Simulation summary

Formula & System & Method & Remark & Reaction energy relative to the gas-phase molecule and the pristine glass (negative = exothermic) [eV] \\
\hline
amorphous-phase InGaZnO₄ & reaction Zn-O + HF → Zn-F + H-O of one molecule with one Zn-O bond, at one 2.05 Å bond picked for a low transition state, with the attacked Zn bonded to 4 O, and the leaving O to 2 Ga and 2 Zn at angles of 99°, 113° and 126° to the bond & rev-vdW-DF2 on r2SCAN+rVV10 geometries & the same calculation in r2SCAN+rVV10 missed its lab check on reaction energies; a learned potential made the glass; other bonds change too; the search is unsure in glasses with a metal; the molecule falls apart with no barrier & -0.37 \\